Calculated properties

Ir2Cu3Al3 [P3m1], (11-20) surface, 8.3 Å film
functional: r2SCAN
electronic DOS in a window of about ±0.2 eV centered on the Fermi energy: 0.387 states/eV per atom

monoclinic As<sub>3</sub>GeInZn [Cm]
functional: SOGGA
electronic DOS in a window of about ±0.2 eV centered on the Fermi energy: 0.041 states/eV per atom

tetragonal GeSi<sub>5</sub>VW<sub>2</sub> [I4mm]
functional: r2SCAN+SOC
electronic DOS in a window of about ±0.2 eV centered on the Fermi energy: 0.255 states/eV per atom

trigonal OPb<sub>2</sub>Ti<sub>6</sub> [P-3m1]
functional: r2SCAN+rVV10
electronic DOS in a window of about ±0.2 eV centered on the Fermi energy: 0.856 states/eV per atom

monoclinic CrCu<sub>2</sub>Na<sub>2</sub>Te<sub>4</sub> [C2/m], (010) surface, thickness t = 7.9 Å
functional: HSE06
electronic DOS in a window of about ±0.2 eV centered on the Fermi energy: 0.125 states/eV per atom
spin polarisation near the Fermi level: 98.25 %
largest atomic spin magnetic moment: 3.694 Bohr magnetons

Mg7InSn2 [I4/mmm]
functional: WC
electronic DOS in a window of about ±0.2 eV centered on the Fermi energy: 0.245 states/eV per atom

orthorhombic FePt<sub>3</sub>V<sub>2</sub> [Cmmm]
functional: r2SCAN
remark: not the ground state
electronic DOS in a window of about ±0.2 eV centered on the Fermi energy: 0.852 states/eV per atom
spin polarisation near the Fermi level: 23.72 %
largest atomic spin magnetic moment: 3.115 Bohr magnetons

hexagonal IrLa<sub>3</sub>Ni<sub>2</sub>Sn<sub>3</sub> [P-62m], (10-10) surface, thickness t = 12.8 Å
functional: BEEF-vdW
electronic DOS in a window of about ±0.2 eV centered on the Fermi energy: 0.557 states/eV per atom

orthorhombic RuSn<sub>4</sub> [Ccce]
functional: r2SCAN+rVV10
remark: doubtful
electronic DOS in a window of about ±0.2 eV centered on the Fermi energy: 0.469 states/eV per atom

triclinic Cu<sub>2</sub>LaNi [P-1]
functional: PBEsol
electronic DOS in a window of about ±0.2 eV centered on the Fermi energy: 0.569 states/eV per atom
shear modulus (VRH average): 29.45 GPa
E<sub>Hill</sub>: 80.32 GPa
polycrystalline Poisson's ratio ν (Hill average): 0.364
polycrystalline longitudinal sound velocity: 4.106 km s⁻¹
polycrystalline shear wave velocity: 1.901 km s⁻¹

cubic GaNiPtRh [F-43m], (110) surface, thickness t = 8.4 Å
functional: LDA
electronic DOS in a window of about ±0.2 eV centered on the Fermi energy: 1.275 states/eV per atom
spin polarisation near the Fermi level: -39.14 %
largest atomic spin magnetic moment: 0.523 Bohr magnetons

Hf2Zr2VSe10 [C2/m], sheet, 2 layers
functional: r2SCAN+D3(BJ)
electronic DOS in a window of about ±0.2 eV centered on the Fermi energy: 0.192 states/eV per atom
spin polarisation near the Fermi level: 59.66 %
largest atomic spin magnetic moment: 1.353 Bohr magnetons

trigonal CNNb<sub>2</sub> [P3m1], (11-20) surface, thickness t = 4.6 Å
functional: r2SCAN
electronic DOS in a window of about ±0.2 eV centered on the Fermi energy: 0.473 states/eV per atom

tetragonal MoRh<sub>3</sub>Zn<sub>2</sub> [P4/mmm], (110) surface, thickness t = 8.0 Å
functional: HSE06
electronic DOS in a window of about ±0.2 eV centered on the Fermi energy: 0.417 states/eV per atom

orthorhombic AuCaGaIn [Cmc2<sub>1</sub>], (010) surface, thickness t = 15.8 Å
functional: PBEsol
electronic DOS in a window of about ±0.2 eV centered on the Fermi energy: 0.362 states/eV per atom

rhombohedral InLaPdPt [R3m], (11-20) surface, thickness t = 6.9 Å
functional: HSE12s+SOC
electronic DOS in a window of about ±0.2 eV centered on the Fermi energy: 0.552 states/eV per atom

MnAl3 [P42/mnm], (100) surface, 15.5 Å film
functional: HSE06
electronic DOS in a window of about ±0.2 eV centered on the Fermi energy: 0.260 states/eV per atom
spin polarisation near the Fermi level: 17.65 %
largest atomic spin magnetic moment: 4.237 Bohr magnetons

TiV2Mn [Immm], (100) surface, 8.8 Å film
functional: LDA
electronic DOS in a window of about ±0.2 eV centered on the Fermi energy: 1.070 states/eV per atom
spin polarisation near the Fermi level: 18.85 %
largest atomic spin magnetic moment: 3.297 Bohr magnetons

Ba2MgSn6 [P-3m1], (10-10) surface, 6.0 Å film
functional: HSE06
remark: doubtful
electronic DOS in a window of about ±0.2 eV centered on the Fermi energy: 0.355 states/eV per atom

monoclinic Hf<sub>2</sub>NiP [P2<sub>1</sub>/m], (010) surface, thickness t = 7.1 Å
functional: LDA
electronic DOS in a window of about ±0.2 eV centered on the Fermi energy: 0.808 states/eV per atom

CaZrIr2Al [I-4m2], (100) surface, 8.4 Å film
functional: HSE06
electronic DOS in a window of about ±0.2 eV centered on the Fermi energy: 0.386 states/eV per atom

tetragonal AgHfZr [P4/mmm], (110) surface, thickness t = 9.0 Å
functional: MS-B86bl
electronic DOS in a window of about ±0.2 eV centered on the Fermi energy: 1.263 states/eV per atom

hexagonal AsHfRh [P-62m], (10-10) surface, thickness t = 22.9 Å
functional: r2SCAN+D3(BJ)-ATM
electronic DOS in a window of about ±0.2 eV centered on the Fermi energy: 0.420 states/eV per atom

tetragonal GeP [I4mm], (110) surface, 10.0 Å film
functional: LDA
electronic DOS in a window of about ±0.2 eV centered on the Fermi energy: 0.358 states/eV per atom

tetragonal Co<sub>4</sub>Cr [I4/m], (001) surface, thickness t = 3.4 Å
functional: HSE06
remark: doubtful: the cells may be in different spin or electronic states, so their differences needn't come from the stated change
electronic DOS in a window of about ±0.2 eV centered on the Fermi energy: 0.260 states/eV per atom
spin polarisation near the Fermi level: -1.57 %
largest atomic spin magnetic moment: 3.933 Bohr magnetons

tetragonal Ge<sub>2</sub>RuZr<sub>2</sub> [P4/mbm], (100) surface, thickness t = 6.4 Å
functional: r2SCAN
electronic DOS in a window of about ±0.2 eV centered on the Fermi energy: 0.678 states/eV per atom

monoclinic AsNb<sub>2</sub>Ni [P2<sub>1</sub>/m]
functional: BEEF-vdW
electronic DOS in a window of about ±0.2 eV centered on the Fermi energy: 0.644 states/eV per atom

tetragonal ordered Hf<sub>0.5</sub>Zr<sub>1.5</sub>Au [P4mm], (110) surface, thickness t = 9.2 Å
functional: MGGAC
electronic DOS in a window of about ±0.2 eV centered on the Fermi energy: 1.266 states/eV per atom

trigonal Co<sub>2</sub>HfP<sub>2</sub> [P-3m1]
functional: vdW-DF-cx
electronic DOS in a window of about ±0.2 eV centered on the Fermi energy: 0.775 states/eV per atom

orthorhombic SiTaW [Ima2], (010) surface, thickness t = 9.0 Å
functional: r2SCAN
electronic DOS in a window of about ±0.2 eV centered on the Fermi energy: 0.811 states/eV per atom

tetragonal CHfNTi [P4/mmm]
functional: optB88-vdW
electronic DOS in a window of about ±0.2 eV centered on the Fermi energy: 0.296 states/eV per atom
avg. Fermi velocity v<sub>F</sub>: 6.640 10⁵ m/s

orthorhombic Nb<sub>2</sub>O<sub>8</sub>TiV [Imm2], (100) surface, thickness t = 10.0 Å
functional: PBEsol
remark: doubtful: a label or description may not fit the structure that was computed
electronic DOS in a window of about ±0.2 eV centered on the Fermi energy: 0.289 states/eV per atom
spin polarisation near the Fermi level: 44.24 %
largest atomic spin magnetic moment: 1.528 Bohr magnetons